Formula, Case, Theory, Remark, Result
one N atom replacing one O atom in amorphous In-Ga-Zn oxide (In:Ga:Zn atomic ratio 1:1:4), "O site originally coordinated by three Zn at 1.87, 1.92 and 1.93 Å and one In at 2.24 Å", r²SCAN, "a learned potential made the glass; not checked against measurements, and a related check on crystals missed; one site in one model; in a larger cell the conduction band may take its electrons", "reaction energy for filling the oxygen vacancy with ½N₂ (charge state 0 → -1, Fermi level at the CBM, negative if favorable) 1.15 eV; reaction energy for filling the oxygen vacancy with ½N₂ (charge state +2 → -1, Fermi level at the CBM, negative if favorable) 0.70 eV"
"hydroxylated α-Al2O3(0001), with 15.3 bridging OH per nm²", "C atom (in C9H17N2Zr; bonded to H, 2 C and Zr; one of 5 alike) of the adsorbed product of the step O-H* + ZrCp(NMe2)3 → O-Zr(C5H5)(NMe2)2* + HNMe2, coverage 0.73 per nm²", r2SCAN ΔSCF on r2SCAN+rVV10 geometries, "its lab check passed, but had no case like this; the product may have lower forms", "C 1s core-level binding energy (CLBE, from the surface's pre-adsorption vacuum level, aligned to one measured peak) 288.25 eV"
OCHCHCO on Co(0001), -, RPBE//rev-vdW-DF2, the same calculation in rev-vdW-DF2 missed its lab check, "E_ads (negative if bound) -0.44 eV; reaction energy to form it from the gases H₂O, CH₄ and H₂ 5.79 eV"
gas-phase dissociative electron attachment e⁻ + Ga(vinyl) → Ga⁻ + C2H3, -, B2GP-PLYP-D3(BJ)//ωB97X-D3(BJ), not checked against measurements; an atom's spin-orbit lowering may be too small, thermochemical threshold Eth(0 K) 2.90 eV
the gas-phase reaction Si(NHEt)(OMe)3 → Si(NH2)(OMe)3 + C2H4, -, ωB97M-V//PBE0-D3(BJ), not checked against measurements, one-step enthalpic barrier at 298 K 296.3 kJ/mol; single-step barrier height in Gibbs free energy at 298 K and 1 bar 299 kJ/mol; single-step barrier height in Gibbs free energy at 500 K and 1 bar 300 kJ/mol; single-step barrier height in Gibbs free energy at 700 K and 1 bar 300 kJ/mol
the second intermediate in the aqueous cleavage of the Si-O bond of SiF3-OGe(OH)3 (a cluster model of SiGe's oxide) by OH⁻, "3 further explicit waters, etchant at 1 mol/L, associative path; at this point: adduct", B3LYP-D4/C-PCM, -, silicon–oxygen separation along the bond to the leaving group 1.751 Å
amorphous In-Zn oxide (In:Zn = 1:3), "Zn atom (neighbours O at 1.97, 1.98, 1.99 and 2.04 Å; H at 1.76 Å; nearest metal Zn at 2.77 Å; 1.76 Å from the defect) at interstitial H (charge 0; as H on metal; nearest metals Zn at 1.8 Å, Zn at 1.8 Å, Zn at 2.4 Å, Zn at 3.0 Å and Zn at 3.1 Å)", LAK on r2SCAN geometries, a learned potential made the glass; the structure isn't a minimum in HSE06; the isotropic part lacks core polarization; this form is never the stable one in HSE06, A_iso(⁶⁷Zn) -51.5 MHz; smallest-magnitude ⁶⁷Zn A-tensor principal component -34.4 MHz; principal value of A(⁶⁷Zn) with the second-largest magnitude -52.0 MHz; ⁶⁷Zn HFC tensor principal value of greatest magnitude -68.2 MHz
neutral V atom interacting with a neutral Te atom in vacuum, "lowest-energy electronic solution found, vs. two non-interacting atoms", scalar-relativistic r2SCAN, not checked against measurements; r2SCAN's free V atom has a configuration that isn't the lowest in CCSD(T), interaction energy at a separation of 1.6 Å 12.54 eV; interaction energy at a separation of 1.8 Å 3.121 eV; interaction energy at a separation of 2 Å -1.169 eV; interaction energy at a separation of 2.2 Å -2.868 eV